According to SG4, orthorhombic cadmium metaniobate (space group Amm2, #38) has a VRH shear modulus G of 11.16 GPa, a Young's modulus (Voigt–Reuss–Hill average) of 31.33 GPa, a maximum phonon frequency at Γ (simulation cell) of 979.4 cm^-1, a Poisson's ratio (Hill) of 0.403, a polycrystalline longitudinal elastic wave velocity v$_{l}$ of 4.306 km/s and a transverse elastic wave velocity in the polycrystal of 1.733 km/s.
At the PET-OMat-S (machine-learned potential) level, cubic CoMg$_{4}$ (space group Pm$\bar{3}$m, #221) shows a VRH shear modulus G of 9.67 GPa, a Young's modulus (Voigt–Reuss–Hill average) of 26.98 GPa, a stiffness matrix element C11 of 103.9 GPa, a stiffness matrix element C12 of 12.09 GPa, a stiffness matrix element C44 of 0.44 GPa and a maximum phonon frequency at Γ (simulation cell) of 386.3 cm^-1.